At the MACE-MPA-0 (machine-learned potential) level, Ge6SiC (space group No. 160) (-1% axial strain in the [0001] direction) shows a cell volume per atom of 20 A^3/atom.
At the HISS level, Ag2GaBSSe3 (space group P1) shows a calculated electronic band gap of 2.7 eV.